Calculated properties

Within r2SCAN, Li2Al2TeSe3 [C2, monoclinic] is found to have a volume of 24.8 Å³/atom.

Within PBEsol, SnHfO3 [R3m, rhombohedral] is found to have a transverse speed of sound in a polycrystal of 2.589 km/s and an elastic Debye temperature of 356.2 K.